clean NiO(100) slab, etch step *Ni + *OH + HF(g) → *Ni-F + H2O(g) (HF turning OH into H2O; once the site has reacted with 1 HF), cell area 1.38 nm² by r2SCAN+rVV10 (remark: no Hubbard U) -> length of the new Ni-F bond in the product 2.05 Å